Computed values

With PBEsol against the same structure, we obtain for trigonal La2SeS2 [P-3m1] (compare: structure) a PBEsol total energy minus that of the lower structure in the attempt's report of 33 meV per atom.